DFT results

crystal & symmetry & theory & remark & total magnetic moment per atom [Bohr magnetons per atom] \\
\hline
AlReO4 & Cmmm & r2SCAN meta-GGA & - & 0.00 \\
CaMg3Ge4As8 & P-4 & r2SCAN+rVV10 & - & 0.00 \\
ErGa6 & P4/nbm & r2SCAN meta-GGA & 4f moments left out & 0.00 \\
BSF & Pnnm & HSE06+D3 & - & 0.00 \\
BaMgPt2O6 & Pnma & r2SCAN meta-GGA & - & 0.00 \\
K2AgAu & Cmcm & r2SCAN+rVV10 & - & 0.00 \\
Cu3O4 & Cmmm & r2SCAN+U & - & 0.14 \\
ZnTcO3 & R3c & r2SCAN meta-GGA & - & 0.00 \\